DFT results

Crystal & Space group & Case & Theory & Remark & Result \\
\hline
monoclinic Se$_2$S & P2$_1$, no. 4 & at 8 GPa & GLLB-SC & doubtful & hole mass (harmonic mean over directions) 0.194 m_e \\
rhombohedral OsRbF$_6$ & R$\bar{3}$m, no. 166 & - & LAK & - & hole mass (harmonic mean over directions) 5.649 m_e; largest spin moment on one atom 2.399 μB \\
GeSe2 & I-42d & - & LAK & - & hole mass (harmonic mean over directions) 0.539 m_e \\
orthorhombic GaAgSe$_2$ & Ibam, no. 72 & - & DFT (LDA) & - & hole mass (harmonic mean over directions) 0.710 m_e \\